First-principles data

formula & symmetry & case & method & calculated ε(lowest unoccupied) − ε(highest occupied) [eV] \\
\hline
HfPtSi & Pnma & point defect Zr_Hf, 1 in every 8 substituted & HISS & 0.000 \\